Compound, Space group, System, Method, Remark, Energy of H2's fragments side by side in r2SCAN [eV]
orthorhombic ZrNbB₂ (zirconium niobium boride), Amm2, (001) slab, DFT (r2SCAN), "on the Nb side of (001), next to Nb", -1.75
hexagonal Th-Fe-Co compound ThFeCo₄ (10-10), P-6m2, -, DFT (r2SCAN), "on the ThCo side of (10−10), next to Co and Th", -1.98
Ca2In, Pnma, (210) surface, DFT (r2SCAN), "on (210), next to Ca and In", -0.99